Computed values

1. Y3RhPd2Sn3 (P31m), germanium at the tin position, 1/9 substitution: r2SCAN electronic DOS in a window of about ±0.4 eV centered on the Fermi energy 0.343 states/eV per atom